DFT results

HSEsol predicts that Cd3ZnSe4 (P-43m) has a computed bandgap energy of 1.59 eV.

the Boltzmann equation for a metal (r²SCAN, scaled by Ziman's formula, with PBEsol's spin-orbit correction) gives Ca2IrPdP2 (Pmc21) an electron-phonon resistivity at 77 K in the Ziman approximation of 20.45 μΩ-cm.

r²SCAN+U+rVV10 gives monoclinic Mg2VBr6 (C2/m) a Γ_4ph/Γ_total of heat-carrying phonons at 300 K (r2SCAN+U, BTE) of 8.0 % and a r2SCAN+U BTE phonon MFP at 50% thermal conductivity accumulation at 300 K of 20.6 nm.

r²SCAN+rVV10 predicts that the orthorhombic PrRhIn4(012) surface (Pmma) has a specific surface energy of 1.06 J/m2.